[r2SCAN+rVV10] SiH3(NiPr2) adsorbed on bare Ti-terminated TiN(111), adsorbed as the whole molecule, 1.08 per square nanometre (remark: the slab's magnetism is unchecked; the slab's magnetism is probably much exaggerated; at best metastable, as a reacted form is lower in r2SCAN+rVV10): shortest adsorbate–surface C–Ti distance = 2.66 Å, shortest adsorbate–surface Si–Ti distance = 2.51 Å, shortest adsorbate–surface N–Ti distance = 2.40 Å, shortest adsorbate–surface H–Ti distance = 1.83 Å, maximum change in Si–H bond length upon adsorption = 0.228 Å, maximum change in Si–N bond length upon adsorption = 0.152 Å